Calculated properties

Within r2SCAN + spin-orbit coupling, Zn2TlRb2F7 (I4/mmm, #139) is found to have a valence spin splitting of 0.00 meV, a valence spin splitting coefficient α of 0.00 eV Å, a conduction spin splitting of 0.00 meV and a conduction spin splitting coefficient α of 0.00 eV Å.